## ErZnAsO (P4/nmm)
r2SCAN results
per-axis rms displacement of Er atoms from equilibrium at 0 K: 0.032 angstrom
per-axis rms displacement of Zn atoms from equilibrium at 0 K: 0.048 angstrom
per-axis rms displacement of As atoms from equilibrium at 0 K: 0.043 angstrom
per-axis rms displacement of O atoms from equilibrium at 0 K: 0.053 angstrom